Simulation summary

r²SCAN+rVV10 run on GeNbTe6 (#12) finished: Fermi-level DOS projected onto Ge 4s orbitals (per eV per Ge atom) = 0.097, Fermi-level DOS projected onto Ge 4p orbitals (per eV per Ge atom) = 0.12, Fermi-level DOS projected onto Nb 4d orbitals (per eV per Nb atom) = 0.84, Fermi-level DOS projected onto Te 5s orbitals (per eV per Te atom) = 0.014, Fermi-level DOS projected onto Te 5p orbitals (per eV per Te atom) = 0.36
r2SCAN run on Co2Rh5Ir3 (#12) finished: Fermi-level DOS projected onto Co 3d orbitals (per eV per Co atom) = 1.24, Fermi-level DOS projected onto Rh 4d orbitals (per eV per Rh atom) = 1.07, Fermi-level DOS projected onto Ir 5d orbitals (per eV per Ir atom) = 0.90
r2SCAN run on WFe3 (Immm) finished: Fermi-level DOS projected onto W 5d orbitals (per eV per W atom) = 0.64, Fermi-level DOS projected onto Fe 3d orbitals (per eV per Fe atom) = 0.36
r2SCAN run on BaPd4Ag8 (#139) finished: Fermi-level DOS projected onto Ba 5d orbitals (per eV per Ba atom) = 0.29, Fermi-level DOS projected onto Pd 4d orbitals (per eV per Pd atom) = 0.25, Fermi-level DOS projected onto Ag 4d orbitals (per eV per Ag atom) = 0.041